Simulation summary

Task: estimate the r²SCAN result for a Sb3Ir/a-Al2O3 gate stack (remark: a learned potential made the glass; this method failed a lab check: effective work function on HfO₂).
Answer: EWF 4.730 eV

Task: estimate the r²SCAN result for a Re3Ir/a-Al2O3 gate stack (remark: a learned potential made the glass; this method failed a lab check: effective work function on HfO₂).
Answer: EWF 4.421 eV

Task: estimate the r²SCAN result for a crystalline Zr/a-HfO2 gate stack, interfacial oxygen 2 nm⁻² (remark: a learned potential made the glass; this method failed its lab check).
Answer: EWF 3.547 eV

Task: estimate the r²SCAN result for crystalline Ag on amorphous HfO2 (remark: a learned potential made the glass; this method failed its lab check).
Answer: EWF 4.281 eV

Task: estimate the r²SCAN result for Au3Pt on amorphous Al2O3 (remark: a learned potential made the glass; this method failed a lab check: effective work function on HfO₂).
Answer: EWF 5.196 eV

Task: estimate the r²SCAN result for a largely disordered Ru3Ba/a-HfO2 gate stack (remark: a learned potential made the glass; this method failed its lab check).
Answer: EWF 3.619 eV

Q: What does r²SCAN give for a Ti3Mn/a-HfO2 gate stack (remark: a learned potential made the glass; this method failed a lab check: effective work function on HfO₂)?
A: The EWF is 3.599 eV.

Q: What does r²SCAN give for a crystalline Mo3HfN4/a-HfSiO4 gate stack, interfacial oxygen 2 nm⁻² (remark: a learned potential made the glass; this method failed its lab check)?
A: The EWF is 4.656 eV.

Q: What does r²SCAN give for crystalline HfWN2 on amorphous HfO2 with 2 O/nm² between them (remark: a learned potential made the glass; this method failed its lab check)?
A: The EWF is 3.906 eV.

Task: estimate the r²SCAN result for a MnSi3/a-HfO2 gate stack (remark: a learned potential made the glass; this method failed a lab check: effective work function on HfO₂).
Answer: EWF 3.854 eV

Task: estimate the r²SCAN result for a largely disordered Zn3Nb/a-ZrO2 gate stack, interfacial oxygen 4.5 nm⁻² (remark: a learned potential made the glass; this method failed its lab check).
Answer: EWF 4.203 eV

Q: What does r²SCAN give for an Ir3Pb/a-HfO2 gate stack (remark: a learned potential made the glass; this method failed a lab check: effective work function on HfO₂)?
A: The EWF is 4.375 eV.

Q: What does r²SCAN give for a crystalline Al3Nb/a-HfSiO4 gate stack, interfacial oxygen 2 nm⁻² (remark: a learned potential made the glass; this method failed its lab check)?
A: The EWF is 3.986 eV.

Q: What does r²SCAN give for a Mo3Ta/a-HfSiO4 gate stack (remark: a learned potential made the glass; this method failed a lab check: effective work function on HfO₂)?
A: The EWF is 4.221 eV.

Q: What does r²SCAN give for crystalline TiWC2 on amorphous HfSiO4 with 2 O/nm² between them (remark: a learned potential made the glass; this method failed its lab check)?
A: The EWF is 5.471 eV.

Q: What does r²SCAN give for a largely disordered La3Lu/a-ZrO2 gate stack (remark: a learned potential made the glass; this method failed its lab check)?
A: The EWF is 3.347 eV.

Task: estimate the r²SCAN result for Pd3Sr on amorphous SiO2 (remark: a learned potential made the glass).
Answer: EWF 3.430 eV, work function of the metal surface exposed by separating the interface 2.304 eV and ideal work of separation with unrelaxed surfaces 1.171 J/m^2

Task: estimate the r²SCAN result for a largely disordered BaPt/a-ZrO2 gate stack, interfacial oxygen 2 nm⁻² (remark: a learned potential made the glass; this method failed its lab check).
Answer: EWF 3.553 eV

Q: What does r²SCAN give for a largely disordered Pb/a-ZrO2 gate stack, interfacial oxygen 4.5 nm⁻² (remark: a learned potential made the glass; this method failed its lab check)?
A: The EWF is 4.474 eV.

Q: What does r²SCAN give for a crystalline HfTiN2/a-ZrO2 gate stack, interfacial oxygen 4.5 nm⁻² (remark: a learned potential made the glass; this method failed its lab check)?
A: The EWF is 4.640 eV.

Task: estimate the r²SCAN result for a largely disordered PtSc/a-HfO2 gate stack (remark: a learned potential made the glass; this method failed its lab check).
Answer: EWF 3.654 eV

Task: estimate the r²SCAN result for Co3Fe on amorphous HfO2 (remark: a learned potential made the glass; this method failed a lab check: effective work function on HfO₂).
Answer: EWF 4.334 eV

Task: estimate the r²SCAN result for a crystalline Tc/a-ZrO2 gate stack, interfacial oxygen 7 nm⁻² (remark: a learned potential made the glass; this method failed its lab check).
Answer: EWF 4.984 eV

Task: estimate the r²SCAN result for a crystalline HfAlN2/a-HfO2 gate stack, interfacial oxygen 4.5 nm⁻² (remark: a learned potential made the glass; this method failed its lab check).
Answer: EWF 3.752 eV

Q: What does r²SCAN give for largely disordered LuNb on amorphous Al2O3 with 4.5 O/nm² between them (remark: a learned potential made the glass; this method failed its lab check)?
A: The EWF is 3.324 eV.

Q: What does r²SCAN give for a crystalline Cu3Ta/a-HfO2 gate stack, interfacial oxygen 4.5 nm⁻² (remark: a learned potential made the glass; this method failed its lab check)?
A: The EWF is 4.243 eV.

Q: What does r²SCAN give for a crystalline Zr3HfN4/a-ZrO2 gate stack, interfacial oxygen 7 nm⁻² (remark: a learned potential made the glass; this method failed its lab check)?
A: The EWF is 4.158 eV.

Q: What does r²SCAN give for a NiTi/a-HfO2 gate stack (remark: a learned potential made the glass; this method failed a lab check: effective work function on HfO₂)?
A: The EWF is 3.618 eV.

Task: estimate the r²SCAN result for a crystalline Ni/a-ZrO2 gate stack, interfacial oxygen 2 nm⁻² (remark: a learned potential made the glass; this method failed its lab check).
Answer: EWF 4.791 eV

Task: estimate the r²SCAN result for crystalline PtRu on amorphous HfO2 with 2 O/nm² between them (remark: a learned potential made the glass; this method failed its lab check).
Answer: EWF 5.148 eV

Q: What does r²SCAN give for a crystalline Zr3VN4/a-HfO2 gate stack, interfacial oxygen 2 nm⁻² (remark: a learned potential made the glass; this method failed its lab check)?
A: The EWF is 3.840 eV.

Task: estimate the r²SCAN result for a Ru3Ag/a-HfO2 gate stack (remark: a learned potential made the glass; this method failed a lab check: effective work function on HfO₂).
Answer: EWF 4.317 eV